First-principles data

1. YC2 (C2/m), neutral C vacancy (next to 2 C), 24-atom cell: r2SCAN density of electronic states g(E) within roughly 0.4 eV on either side of the Fermi level 0.140 states/eV per atom
2. tetragonal MgRhZn (I4mm, no. 107): SOGGA density of electronic states g(E) within roughly 0.4 eV on either side of the Fermi level 0.290 states/eV per atom
3. tetragonal YCu4Al2 (I4/mmm, no. 139): mBEEF density of electronic states g(E) within roughly 0.4 eV on either side of the Fermi level 0.348 states/eV per atom
4. monoclinic ScHf3Al8 (Cm, no. 8), Cd_Al (site 2 of 4), substitution level 1/24: TASK density of electronic states g(E) within roughly 0.4 eV on either side of the Fermi level 0.308 states/eV per atom